Simulation summary

According to DFT (r2SCAN), ScFeGa [Imma, No. 74] has a Sc 3d orbital occupancy per atom of 1.9, a centre of gravity of the occupied Sc 3d states with respect to the Fermi energy of -1.71 eV, a Fe 3d orbital occupancy per atom of 6.8, a centre of gravity of the occupied Fe 3d states with respect to the Fermi energy of -2.39 eV, a Ga 4s orbital occupancy per atom of 1.1 and a centre of gravity of the occupied Ga 4s states with respect to the Fermi energy of -7.13 eV.
According to DFT (r2SCAN), Sc6Ru5Pd [Immm, No. 71] has a scandium 3d density of states at the Fermi energy per eV per scandium atom of 0.43, a ruthenium 4d density of states at the Fermi energy per eV per ruthenium atom of 0.35 and a palladium 4d density of states at the Fermi energy per eV per palladium atom of 0.098.
According to DFT (r2SCAN), Y3ScMg4 [P4/mmm, No. 123] has a net magnetization of 0.007 T and a spin polarisation at the Fermi level of 13 %.
According to DFT (r2SCAN), La6Ir3P [P21/m] has a d_NN(La–Ir) of 2.78 angstrom and a d_NN(La–P) of 3.08 angstrom.
At the DFT (r2SCAN) level, HfZrAg6 [Pmm2] shows an EFG V_zz (Hf) of 7.95 ×10²¹ V/m², a quadrupole asymmetry parameter for hafnium of 0.73, a magnitude of the Hf quadrupole coupling constant of 648 MHz, a highest ν_NQR(Hf) of 131 MHz, an EFG V_zz (Zr) of 3.69 ×10²¹ V/m² and a quadrupole asymmetry parameter for zirconium of 0.69.
At the DFT (r2SCAN) level, HfZrPt6 [P4/mmm, No. 123] shows an EFG V_zz (Hf) of -0.54 ×10²¹ V/m², a quadrupole asymmetry parameter for hafnium of 0.00, a magnitude of the Hf quadrupole coupling constant of 43.7 MHz, a highest ν_NQR(Hf) of 9.37 MHz, an EFG V_zz (Zr) of 0.28 ×10²¹ V/m² and a quadrupole asymmetry parameter for zirconium of 0.00.
According to DFT (r2SCAN), Zn2VN3 [Cmc21, No. 36] has a magnitude of the V quadrupole coupling constant of 3.54 MHz and a highest ν_NQR(V) of 0.757 MHz.
At the r²SCAN+rVV10 level, Ba4Bi2N [I4/mmm, No. 139] shows a CIE 1976 lightness of 64, a CIELAB a* of -4, a CIELAB b* of 0.00 and a chroma C* of 4.
At the DFT (r2SCAN) level, V2MoSi6 [C222, No. 21] shows a mean atoms-in-molecules (AIM) basin volume for V of 9.7 Å³, a mean atoms-in-molecules (AIM) basin volume for Mo of 14.3 Å³ and a mean atoms-in-molecules (AIM) basin volume for Si of 13.6 Å³.
According to r²SCAN+U, TlAgPuBr5 [C2/c, No. 15] has an EFG V_zz (Tl) of 12.2 ×10²¹ V/m², a quadrupole asymmetry parameter for thallium of 0.82, an EFG V_zz (Ag) of -2.82 ×10²¹ V/m² and a quadrupole asymmetry parameter for silver of 0.70.
At the DFT (r2SCAN) level, WMoRuRh [Pmmm] shows a bare intraband plasma frequency ħω_p of 7.78 eV, a minimum unscreened plasma energy over polarizations of 7.42 eV, a lowest plasmon frequency of 10.22 eV, a negative of the ratio of the real to the imaginary part of the permittivity at 633 nm of 0.11, a solar-weighted absorptance of an optically thick sample of 32 % and a daylight transmittance of a 10 nm film of 12 %.
At the DFT (r2SCAN) level, PtAg6Au [P4/mmm, No. 123] shows a C_abs/V of a small sphere in water (400–700 nm) of 31 μm²/μm³ and a C_abs/V of a small sphere in water (700–1350 nm) of 2.4 μm²/μm³.